{"compound": "elemental tantalum", "space_group": "Im3̄m", "system": "interstitial lithium (Liᵢ)", "method": "DFT (r2SCAN)", "Li Bader charge [e]": 0.75, "Li magnetic moment [μB]": 0, "V_rel [Å^3]": 13.6, "d_min(Li-Ta) [Å]": 2.12}
{"compound": "W2C", "space_group": "P-31m", "system": "Li migration by the interstitial mechanism", "method": "DFT (r2SCAN)", "Bader charge of Li in the lowest-energy configuration [e]": 0.76, "magnetic moment of the lithium atom in the minimum-energy configuration [μB]": 0, "defect-induced volume change upon relaxation, lowest-energy state [Å^3]": 6.6, "shortest Li-C distance in the lowest-energy state [Å]": 2.16, "shortest Li-W distance in the lowest-energy state [Å]": 2.37}
{"compound": "wurtzite ZnO", "space_group": "P63mc", "system": "In on Zn's site next to Li on Zn's site, charge 0, atom: Li with 4 O at 1.94 to 2.00 Å, part of the defect", "method": "DFT (r2SCAN)", "net Bader charge on Li in the ground state [e]": 0.86}
{"compound": "RuTi", "space_group": "Pm3̄m", "system": "vacancy-mediated migration of lithium, on Ru's site, paired with a vacancy of Ru", "method": "DFT (r2SCAN)", "Bader charge of Li in the lowest-energy configuration [e]": 0.81, "magnetic moment of the lithium atom in the minimum-energy configuration [μB]": 0, "defect-induced volume change upon relaxation, lowest-energy state [Å^3]": -3.3, "shortest Li-Ti distance in the lowest-energy state [Å]": 2.64, "shortest Li-Ru distance in the lowest-energy state [Å]": 3.04}
{"compound": "Li_W substitutional defect in amorphous Ta₄₀W₃₅Si₂₅", "system": "mean over sites", "method": "DFT (r2SCAN)", "remark": "a learned potential made the glass", "q_Bader(Li) [e]": 0.82, "V_Bader(Li) [Å^3]": 2.9, "μ(Li) [μB]": 0, "NN distance around Li [Å]": 2.40}
{"compound": "beta-Ga2O3", "space_group": "C2/m", "system": "Li on Ga's site next to S on O's site, charge -2, on the O site with 3 Ga at 1.84 to 1.94 Å and the Ga site with 4 O at 1.84 to 1.87 Å, atom: Li with 3 O at 1.82 to 1.87 Å and 1 S at 2.27 Å, part of the defect", "method": "DFT (r2SCAN)", "net Bader charge on Li in the ground state [e]": 0.83}